Computed values

HgGe2Sn2Te5 [Imm2] by r2SCAN+SOC => density of states within about 0.2 eV of the Fermi level 0.281 states/eV per atom
La2AsSb [R-3m] by DFT (PBEsol) => density of states within about 0.4 eV of the Fermi level 0.220 states/eV per atom